We ran HISS on a Si vacancy near the interface of nitrided SiO2 on Si(110) (2.7 Å into the Si from interface 1, at a site bonded to 4 Si) (remark: one site in one model; a nearby site is lower; a lower state of another sort isn't counted; the defect moves or rebonds away from this site; includes a wider rearrangement of the stack; its rebonding leaves an atom further out short of a bond; not converged with the cell's size; the same calculation in HSE06 missed its lab check) and found that its thermodynamic transition level ε(+1/0) relative to the Si valence band maximum is 0.65 eV.

We ran hybrid DFT (HSE06) on an N-site dangling bond with two Si back-bonds occupied by O instead of N, near the Si<sub>2</sub>N<sub>2</sub>O/Si(001) interface (depth in a-Si<sub>2</sub>N<sub>2</sub>O = 0.4 Å, relative to interface 1) (remark: one site in one model; one charge is only metastable; this method missed its lab check) and found that its thermodynamic transition level ε(+2/0) relative to the Si valence band maximum is -0.34 eV and its thermodynamic transition level ε(+1/0) relative to the Si valence band maximum is -1.17 eV.

When P on Si's site with added H near the interface of HfO2/SiO2 on Si(001) (7.2 Å deep in Si, interface 1, top SiO<sub>2</sub>/Si(001) interface) is calculated with DFT (r2SCAN) (remark: one site in one model; a metastable level in HSE06; the passivant doesn't stay bonded at the defect; the same calculation in HSE06 missed its lab check), the thermodynamic transition level ε(+2/+1) relative to the Si valence band maximum is 0.16 eV and the thermodynamic transition level ε(+1/0) relative to the Si valence band maximum is 0.06 eV.

When an N vacancy with 2 H atoms added near the interface between Si<sub>3</sub>N<sub>4</sub> and Si(001) (depth in a-Si<sub>3</sub>N<sub>4</sub> = 2.1 Å, relative to interface 1) is calculated with TASK (remark: one site in one model; one charge is only metastable; the passivant doesn't stay bonded at the defect; the defect moves or rebonds away from this site; the same calculation in HSE06 missed its lab check), the thermodynamic transition level ε(+3/+2) relative to the Si valence band maximum is 1.38 eV.

When an O vacancy near the interface of a Hf<sub>0.5</sub>Zr<sub>0.5</sub>O<sub>2</sub> and SiO<sub>2</sub> bilayer on Si(001), Hf<sub>0.5</sub>Zr<sub>0.5</sub>O<sub>2</sub> outermost (interface no. 4, lower (001) face of Si/amorphous SiO<sub>2</sub>, 2.6 Å from the interface into the SiO<sub>2</sub>, site coordinated by 2 Si) is calculated with DFT (r2SCAN) (remark: one site in one model; one charge is only metastable; includes a wider rearrangement of the stack; not converged with the cell's size; the same calculation in HSE06 missed its lab check), the thermodynamic transition level ε(+2/+1) relative to the Si valence band maximum is 0.80 eV, the thermodynamic transition level ε(+2/0) relative to the Si valence band maximum is -0.19 eV and the thermodynamic transition level ε(+1/0) relative to the Si valence band maximum is -1.18 eV.

When N on Si's site with added H near the interface of HfO2 on Si(001) (2.1 Å into the Si from interface 1, the upper (001) face of Si against HfO2) is calculated with TASK (remark: one site in one model; one charge is only metastable; includes a wider rearrangement of the stack; its depth differs with its charge; the same calculation in HSE06 missed its lab check), the thermodynamic transition level ε(+2/0) relative to the Si valence band maximum is -0.05 eV and the thermodynamic transition level ε(+1/0) relative to the Si valence band maximum is -0.63 eV.

When V_Si close to the interface between pseudomorphic Ge and Si(001) (4.8 Å into the Si from interface 1, at a site bonded to 4 Si) is calculated with hybrid DFT (HSE06) (remark: one site in one model; one charge is only metastable; this method missed its lab check), the thermodynamic transition level ε(-1/-2) relative to the Si valence band maximum is 0.86 eV and the E<sub>c</sub> − E(-1/-2), Si is 0.27 eV.

When a near-interface Ti–H complex (Ti on the Si site) in Si<sub>4</sub>O<sub>5</sub>N<sub>2</sub>/Si(001) (3.1 Å deep in Si, measured from interface 1) is calculated with TASK (remark: one site in one model; not checked against measurements), the thermodynamic transition level ε(0/-1) relative to the Si valence band maximum is 0.73 eV.